| Formula | Symmetry | Case | Functional | Result |
|---|---|---|---|---|
| triclinic ordered HfSn₀.₅Si₀.₅O₄ | P1̄ | +1% (010) biaxial strain | PET-OMat-S+D3(BJ) (machine-learned potential) | total energy per atom referenced to zero strain 2.546 meV per atom; mean in-plane normal stress in the tension-positive convention 3.562 GPa |
| monoclinic Tl₂SnTe₃ | C2/m | -1.2% (001) biaxial strain | LDA | total energy per atom referenced to zero strain 1.502 meV per atom; mean in-plane normal stress in the tension-positive convention -0.588 GPa |
| SnPbSSe | - | sheet, +1.5% biaxial strain in its plane | PET-MAD-S 1.6 (machine-learned potential) | total energy per atom referenced to zero strain 2.804 meV per atom; mean in-plane stress (σ_xx + σ_yy)/2 (negative in compression) 0.611 N/m |
| cubic lanthanum aluminum oxide | Pm3̄m | under uniaxial strain of +3% in the [001] direction | PBE | total energy per atom referenced to zero strain 7.247 meV per atom; uniaxial tensile stress (negative in compression) 6.996 GPa |